Calculated properties

When thermal ALD of rhodium on Rh(211) with [RhCl(PF3)2]2 as the precursor and Si2H6 as the co-reactant (doses: 10 Pa for 2 s then 100 Pa for 10 s, with 5 s purges) is calculated with a mean-field microkinetic model on RPBE//rev-vdW-DF2 (worse than guessing on published processes) (remark: this model missed its lab check; every site acts as a step edge in the model; some by-products' volatility is assumed; saturation is unsure, as dense layers rebuild the surface; unlimited, CVD-like growth from an endless supply of gas), the net Rh growth per cycle (400 °C) is 72 atoms/nm².